Computed values

1. outward diffusion of sulfur at the Al-terminated γ-TiAl(110) surface, indices of the four-atom cell, 1.5 S atoms/nm², from its most stable site 2.15 to 5 Å deep to that up to 2.15 Å deep: BEEF-vdW on rescaled rev-vdW-DF2 geometries (remark: not checked against measurements; metastable, as a structure with a displaced host atom lies lower) overall barrier height excluding zero-point energy 1.68 eV
2. α-cristobalite SiO2(101) with 4.9 NH2 per 100 Å², etch step (*O)SiF3 + HF(g) + H2O(g) → *OH + H2O(g) + SiF4(g) (HF breaking the last Si-O back bond, with H2O as the proton's relay; once the site has reacted with 2 HF), A_cell = 1.63 nm²: RPBE//r²SCAN+rVV10 (remark: r2SCAN+rVV10 missed its lab check on barriers; a better way to the gas may need less; a higher saddle may lie on the way; a lower path may exist; a proton is already shared or passed in the adsorbed state; the saddle covers only a later part of the step; the surface is metastable, as it has a lower form) ΔE_overall (maximum of later-state minus earlier-state energy, incl. desorption) 1.41 eV
3. H-covered Ge(001)-2×1, reaction GeH3(g) + H* → GeH4(g) (abstraction by a radical) at a surface Ge atom, in-plane supercell area 2.56 nm²: HSE06-D3(BJ)//r²SCAN+rVV10 with a ωB97M-V cluster correction (remark: r2SCAN+rVV10 missed its lab check on barriers; no saddle was found; the barrier from the intact adsorbed state is unknown) ΔE‡_overall, largest rise from any state to a subsequent one, desorption step included 0.32 eV
4. (10-10) surface of GaN with one NH2 bonded to each outermost gallium atom and one H to each outermost nitrogen atom, etch step *Ga + *NH + HF(g) + H2O(g) → *Ga-F + *NH-H + H2O(g) (HF splitting its H-F bond over Ga and NH, with H2O as the proton's relay), A_cell = 0.99 nm²: rev-vdW-DF2//r²SCAN+rVV10 (remark: not checked against measurements; a better way to the gas may need less; a lower path may exist) ΔE_overall (maximum of later-state minus earlier-state energy, incl. desorption) 3.05 eV
5. outward diffusion of F at the Al/Ru-terminated RuAl(110) surface, the most weakly bound atom of an adsorbed layer of 5.3 F atoms/nm² (4 per cell), with the others left on the surface, from its most stable site up to 2.15 Å deep to that on the surface: BEEF-vdW on rescaled rev-vdW-DF2 geometries (remark: not checked against measurements) overall barrier height excluding zero-point energy 0.00 eV
6. hydroxylated (0001) surface of α-Al2O3 with a bridging OH density of 15.3 nm⁻², reaction O-H* + Ta(NtBu)(NEt2)3 → O-Ta(NtBu)(NEt2)2* + HNEt2 (first ligand exchange), in-plane supercell area 1.37 nm²: ωB97M-V//r²SCAN+rVV10 (remark: r2SCAN+rVV10 missed its lab check on barriers; includes a rearrangement after desorption) ΔE‡_overall, largest rise from any state to a subsequent one, desorption step included 1.05 eV
7. fluorinated monoclinic ZrO2(001), with 7.5 bridging F per nm², etch step *ZrF2 + *O + HF(g) + HF(g) → *ZrF2-F + *O-H + HF(g) (HF splitting its H-F bond over ZrF2 and O, with a second HF as the proton's relay), A_cell = 1.07 nm²: HSE06-D3(BJ)//r²SCAN+rVV10 (remark: not checked against measurements; no saddle was found; the barrier from the intact adsorbed state is unknown) ΔE_overall (maximum of later-state minus earlier-state energy, incl. desorption) 0.57 eV
8. surface site with coordination number 5 on α-AlF3(01-12), ligand transfer F* + SiBr4 → Br* + SiFBr3, which hands Br to a top Al atom (originally bonded to 5 F), 1.92 nm² slab cell: r²SCAN+rVV10 (remark: this method missed its lab check on barriers; a more strongly bound state lies off this path; the ligand ends on another atom) max_(i<j) (E_j − E_i) along the reaction path, including desorption 0.58 eV
9. H diffusion into the Al-terminated Al3Ti(110) surface, 1.4 H atoms/nm², from the lowest-energy site within 2.15 Å below the surface to the lowest-energy site at a depth of 2.15–5 Å: RPBE on rescaled rev-vdW-DF2 geometries (remark: not checked against measurements) overall barrier height excluding zero-point energy 0.18 eV
10. Ru(10-10) with 1.1×10¹⁴ cm⁻² Cl adsorbed on the terrace, etch step *RuOCl2 + *Cl → RuOCl3(g) (the Ru is an adatom, and takes Cl from the terrace), 0.92 nm² slab cell: rev-vdW-DF2//r²SCAN+rVV10 (remark: not checked against measurements; its electronic state is in doubt; r2SCAN+rVV10's magnetism here may be an artefact; the open-shell product is less sure) max_(i<j) (E_j − E_i) along the reaction path, including desorption 7.85 eV
11. (100)-oriented β-ZrF4 surface, ligand transfer F* + SiCl4 → Cl* + SiFCl3, which hands Cl to a top Zr atom (originally bonded to 6 F; already with 2 Cl in place of as many F), 1.54 nm² slab cell: ωB97M-V//r²SCAN+rVV10 (remark: r2SCAN+rVV10 missed its lab check on barriers; includes a rearrangement after desorption) max_(i<j) (E_j − E_i) along the reaction path, including desorption 1.60 eV
12. outward diffusion of O at the Si-terminated ZrSi2(021) surface, axes c < a < b, the most weakly bound atom of an adsorbed layer of 4.9 O atoms/nm² (3 per cell), with the others left on the surface, from its most stable site 2.58 to 5.16 Å deep to that up to 2.58 Å deep: rev-vdW-DF2 (remark: not checked against measurements) overall barrier height excluding zero-point energy 0.53 eV, ZPE correction to E_a -0.02 eV, kinetic prefactor (300 °C) 6.9e+12 s⁻¹
13. S out-diffusion at the Si/Ti-terminated Ti5Si3(0001) surface, 2.1 S/nm², most stable site at 2.15–4.3 Å depth → most stable site at depth ≤ 2.15 Å: RPBE on rescaled rev-vdW-DF2 geometries (remark: not checked against measurements) overall barrier height excluding zero-point energy 3.59 eV
14. outward diffusion of O at the Al/Co-terminated CoAl(110) surface, the most weakly bound atom of an adsorbed layer of 4.4 O atoms/nm² (3 per cell), with the others left on the surface, from its most stable site up to 2.15 Å deep to that on the surface: BEEF-vdW on rescaled rev-vdW-DF2 geometries (remark: not checked against measurements; a lower route may have been missed; the saddle leads to a state with another adatom moved) overall barrier height excluding zero-point energy 0.55 eV
15. outward hydrogen transport at the (0001)-oriented titanium surface, 1.9 H/nm², subsurface (≤ 2.15 Å deep) → surface, most stable site of each: BEEF-vdW on rescaled rev-vdW-DF2 geometries (remark: the same calculation in rev-vdW-DF2 missed its lab check; magnetic, but relaxed without spin) overall barrier height excluding zero-point energy 0.35 eV
16. uncovered GaAs (110) crystal face, etch step (*As)2(*AsBr)GaBr → the surface without it + GaBr(g) (GaBr leaving; once the site has reacted with 1 Br2), A_cell = 1.35 nm²: RPBE//r²SCAN+rVV10 (remark: not checked against measurements; a spin crossing wasn't calculated; it's only for a move to another site; the saddle may be that of another motion) ΔE_overall (maximum of later-state minus earlier-state energy, incl. desorption) 1.95 eV
17. N in-diffusion at Ni/Si-terminated NiSi(010), cell axes b < a < c, 1.7 N per nm², starting at the favoured surface site and ending at the favoured site ≤ 2.15 Å deep: BEEF-vdW on rescaled rev-vdW-DF2 geometries (remark: not checked against measurements; a whole plane shifted sideways, so it may depend on the slab's size) overall barrier height excluding zero-point energy 2.12 eV
18. MgF2(110), ligand transfer F* + SiCl3(CH3) → Cl* + SiFCl2(CH3), which hands Cl to a top Mg atom (originally bonded to 5 F), 1.58 nm² cell: rev-vdW-DF2//r²SCAN+rVV10 (remark: r2SCAN+rVV10 missed its lab check on barriers; a more strongly bound state lies off this path) max_(i<j) (E_j − E_i) along the reaction path, including desorption 0.80 eV
19. fivefold-coordinated site on ScF3(100), ligand transfer F* + SiCl2(CH3)2 → Cl* + SiFCl(CH3)2, which hands Cl to a top Sc atom (originally bonded to 5 F), 1.62 nm² slab cell: RPBE//r²SCAN+rVV10 (remark: r2SCAN+rVV10 missed its lab check on barriers; a more strongly bound state lies off this path) max_(i<j) (E_j − E_i) along the reaction path, including desorption 1.14 eV
20. fluorinated bixbyite Y2O3(111), with 9.3 F per nm², etch step *YF3 + *O + HF(g) + HF(g) → *YF3-F + *O-H + HF(g) (HF splitting its H-F bond over YF3 and O, with a second HF as the proton's relay), A_cell = 1.94 nm²: r²SCAN+rVV10 (remark: not checked against measurements; a better way to the gas may need less; the surface has many forms, and lower ones may exist) ΔE_overall (maximum of later-state minus earlier-state energy, incl. desorption) 1.46 eV
21. fluorinated monoclinic HfO2(-111), with 18.3 F per nm², ligand transfer F* + SiF2Cl2 → Cl* + SiF3Cl, which hands Cl to a top Hf atom (originally bonded to 5 F and 3 O), 1.31 nm² cell: rev-vdW-DF2//r²SCAN+rVV10 (remark: r2SCAN+rVV10 missed its lab check on barriers; other bonds change too; the barrier may be largely the molecule's release from another site; the product has a lower form; the starting site has a lower form; the surface is metastable, as it has a lower form) max_(i<j) (E_j − E_i) along the reaction path, including desorption 1.10 eV
22. inward diffusion of H at the Si/Ti-terminated C54-TiSi2(131) surface, axes a < b < c, 1.4 H atoms/nm², from its most stable site up to 2.15 Å deep to that 2.15 to 4.3 Å deep: rev-vdW-DF2 (remark: not checked against measurements) overall barrier height excluding zero-point energy 0.36 eV, ZPE correction to E_a -0.08 eV, kinetic prefactor (300 °C) 1.1e+13 s⁻¹
23. Si0.5Ge0.5(100)-2×1 with one Cl saturating the dangling bond of each dimer atom, etch step (*Ge)GeCl3 + *Si-Cl → *Ge-*Si + GeCl4(g), where the two that stay were already bonded before the step (GeCl4 leaving, with a neighbour's Cl; once the site has reacted with 2 HCl), Ge site with initial bond lengths Ge–Cl 2.15, 2.15, 2.16 Å and Ge–Ge 2.49 Å, 2.49 Å bond cleaved, 1.22 nm² cell: HSE06-D3(BJ)//r²SCAN+rVV10 with a ωB97M-V cluster correction (remark: r2SCAN+rVV10 missed its lab check on barriers; a better way to the gas may need less; includes the strain of a crowded layer; one random arrangement of the alloy) ΔE_overall (maximum of later-state minus earlier-state energy, incl. desorption) 2.04 eV
24. inward diffusion of F at the Pd(111) surface, 1.7 F atoms/nm², from its most stable site on the surface to that 2.15 to 4.3 Å deep: RPBE on rescaled rev-vdW-DF2 geometries (remark: not checked against measurements; the saddle leads to a state with a displaced host atom) overall barrier height excluding zero-point energy 3.14 eV